Computed values

Formula; Symmetry; Functional; Remark; Result
Lu6TeS12; R-3, No. 148; PET-OMat-S (machine-learned potential); -; "elastic stiffness constant C44 16.50 GPa; Poisson's ratio ν_H in the Hill approximation 0.404; longitudinal sound speed in the polycrystalline material 3.798 km s⁻¹; shear sound speed (polycrystalline) 1.524 km s⁻¹; Debye temperature from elastic wave velocities 181.1 K"
Co3NiGeSi3; R3, No. 146; PET-OMat-S (machine-learned potential); -; "elastic stiffness constant C44 82.50 GPa; Poisson's ratio ν_H in the Hill approximation 0.297; longitudinal sound speed in the polycrystalline material 6.576 km s⁻¹; shear sound speed (polycrystalline) 3.535 km s⁻¹; Debye temperature from elastic wave velocities 522.6 K"
ordered GaSe0.75S0.25; P63mc, No. 186; SevenNet-0+D3(BJ) (machine-learned potential); -; "elastic stiffness constant C44 6.77 GPa; Poisson's ratio ν_H in the Hill approximation 0.282"
Be4ZnSe5; R3m, No. 160; PET-OMat-S (machine-learned potential); -; "elastic stiffness constant C44 39.62 GPa; Poisson's ratio ν_H in the Hill approximation 0.229; longitudinal sound speed in the polycrystalline material 5.390 km s⁻¹; shear sound speed (polycrystalline) 3.196 km s⁻¹; Debye temperature from elastic wave velocities 397.9 K"
FePtNi2; P4/mmm, No. 123; EAM (force field); -; "elastic stiffness constant C44 97.98 GPa; Poisson's ratio ν_H in the Hill approximation 0.365; longitudinal sound speed in the polycrystalline material 4.506 km s⁻¹; shear sound speed (polycrystalline) 2.079 km s⁻¹; Debye temperature from elastic wave velocities 308.2 K"
InAl2PN2; P3m1, No. 156; PET-MAD-S 1.6 (machine-learned potential); -; "elastic stiffness constant C44 39.74 GPa; Poisson's ratio ν_H in the Hill approximation 0.315; Vickers hardness H_V from an empirical formula 8.116 GPa; longitudinal sound speed in the polycrystalline material 6.878 km s⁻¹; shear sound speed (polycrystalline) 3.578 km s⁻¹; Debye temperature from elastic wave velocities 483.2 K"
LiZrPdIn; F-43m, No. 216; PBEsol; -; "elastic stiffness constant C44 91.36 GPa; Poisson's ratio ν_H in the Hill approximation 0.268; longitudinal sound speed in the polycrystalline material 5.073 km s⁻¹; shear sound speed (polycrystalline) 2.857 km s⁻¹; Debye temperature from elastic wave velocities 369.4 K"
MgPb3SnSe5; R3m, No. 160; PET-OMAD-S (machine-learned potential); -; "elastic stiffness constant C44 39.81 GPa; Poisson's ratio ν_H in the Hill approximation 0.291; longitudinal sound speed in the polycrystalline material 3.390 km s⁻¹; shear sound speed (polycrystalline) 1.841 km s⁻¹; Debye temperature from elastic wave velocities 205.5 K"
TlAlNAs; R3m, No. 160; PET-OMat-S (machine-learned potential); -; "elastic stiffness constant C44 8.38 GPa; Poisson's ratio ν_H in the Hill approximation 0.384; longitudinal sound speed in the polycrystalline material 3.454 km s⁻¹; shear sound speed (polycrystalline) 1.500 km s⁻¹; Debye temperature from elastic wave velocities 187.8 K"
CaZnBr2; R-3m; HSE06; -; elastic stiffness constant C44 -0.06 GPa
Mn3CdN; Pm-3m; PBEsol; not the ground state; "elastic stiffness constant C44 116.4 GPa; largest local magnetic moment (spin contribution) 1.353 μ_B; Poisson's ratio ν_H in the Hill approximation 0.262; longitudinal sound speed in the polycrystalline material 6.434 km s⁻¹; shear sound speed (polycrystalline) 3.656 km s⁻¹; Debye temperature from elastic wave velocities 541.2 K"
Al2B3P4As; R3m, No. 160; PET-MAD-S 1.6 (machine-learned potential); -; "elastic stiffness constant C44 69.14 GPa; Poisson's ratio ν_H in the Hill approximation 0.201; Vickers hardness H_V from an empirical formula 12.26 GPa; longitudinal sound speed in the polycrystalline material 8.397 km s⁻¹; shear sound speed (polycrystalline) 5.137 km s⁻¹; Debye temperature from elastic wave velocities 678.8 K"
Mg5PdIn; P4/mmm, No. 123; PET-OMat-S (machine-learned potential); -; "elastic stiffness constant C44 30.65 GPa; Poisson's ratio ν_H in the Hill approximation 0.304; longitudinal sound speed in the polycrystalline material 4.578 km s⁻¹; shear sound speed (polycrystalline) 2.430 km s⁻¹; Debye temperature from elastic wave velocities 289.9 K"
LaAlF6; R-3; SevenNet-l3i5 (machine-learned potential); -; "elastic stiffness constant C44 15.46 GPa; Poisson's ratio ν_H in the Hill approximation 0.068; longitudinal sound speed in the polycrystalline material 2.885 km s⁻¹; shear sound speed (polycrystalline) 1.964 km s⁻¹; Debye temperature from elastic wave velocities 248.1 K"
MgLaPt2P2; P-3m1, No. 164; PET-OMat-S (machine-learned potential); -; "elastic stiffness constant C44 17.70 GPa; Poisson's ratio ν_H in the Hill approximation 0.395; longitudinal sound speed in the polycrystalline material 3.911 km s⁻¹; shear sound speed (polycrystalline) 1.633 km s⁻¹; Debye temperature from elastic wave velocities 206.0 K"
LaMnNbO6; P312, No. 149; PET-OMat-S (machine-learned potential); -; "elastic stiffness constant C44 48.53 GPa; Poisson's ratio ν_H in the Hill approximation 0.332; longitudinal sound speed in the polycrystalline material 6.263 km s⁻¹; shear sound speed (polycrystalline) 3.144 km s⁻¹; Debye temperature from elastic wave velocities 440.2 K"
VMoN2; P312, No. 149; PET-OMat-S (machine-learned potential); -; "elastic stiffness constant C44 265.7 GPa; Poisson's ratio ν_H in the Hill approximation 0.225; longitudinal sound speed in the polycrystalline material 9.059 km s⁻¹; shear sound speed (polycrystalline) 5.398 km s⁻¹; Debye temperature from elastic wave velocities 842.4 K"
SrBeAsH; P3m1, No. 156; MACE-MPA-0 (machine-learned potential); -; "elastic stiffness constant C44 46.44 GPa; Poisson's ratio ν_H in the Hill approximation 0.222; longitudinal sound speed in the polycrystalline material 5.435 km s⁻¹; shear sound speed (polycrystalline) 3.251 km s⁻¹; Debye temperature from elastic wave velocities 421.5 K"
Fe8Co2SnGe; I4/mmm, No. 139; PET-OMat-S (machine-learned potential); -; "elastic stiffness constant C44 77.82 GPa; Poisson's ratio ν_H in the Hill approximation 0.276; longitudinal sound speed in the polycrystalline material 4.884 km s⁻¹; shear sound speed (polycrystalline) 2.719 km s⁻¹; Debye temperature from elastic wave velocities 390.3 K"
CoNiCu2; I-4m2, No. 119; MACE-MPA-0 (machine-learned potential); -; "elastic stiffness constant C44 105.6 GPa; Poisson's ratio ν_H in the Hill approximation 0.304; longitudinal sound speed in the polycrystalline material 5.474 km s⁻¹; shear sound speed (polycrystalline) 2.907 km s⁻¹; Debye temperature from elastic wave velocities 429.4 K"
AgCuAl6; P4/mmm, No. 123; PET-MAD-S 1.6 (machine-learned potential); -; "elastic stiffness constant C44 33.98 GPa; Poisson's ratio ν_H in the Hill approximation 0.325; longitudinal sound speed in the polycrystalline material 5.724 km s⁻¹; shear sound speed (polycrystalline) 2.916 km s⁻¹; Debye temperature from elastic wave velocities 391.8 K"
Ba2HFCl2; P-4m2, No. 115; PET-MAD-S 1.6+D3(BJ) (machine-learned potential); -; "elastic stiffness constant C44 18.02 GPa; Poisson's ratio ν_H in the Hill approximation 0.297; longitudinal sound speed in the polycrystalline material 3.925 km s⁻¹; shear sound speed (polycrystalline) 2.107 km s⁻¹; Debye temperature from elastic wave velocities 246.3 K"
Ca2Pd3Si; R-3m, No. 166; PET-OMat-S (machine-learned potential); -; "elastic stiffness constant C44 19.93 GPa; Poisson's ratio ν_H in the Hill approximation 0.333; longitudinal sound speed in the polycrystalline material 4.607 km s⁻¹; shear sound speed (polycrystalline) 2.306 km s⁻¹; Debye temperature from elastic wave velocities 290.8 K"
LaNiZnGa; R3m, No. 160; PET-OMat-S (machine-learned potential); -; "elastic stiffness constant C44 28.33 GPa; Poisson's ratio ν_H in the Hill approximation 0.345; longitudinal sound speed in the polycrystalline material 3.900 km s⁻¹; shear sound speed (polycrystalline) 1.896 km s⁻¹; Debye temperature from elastic wave velocities 233.8 K"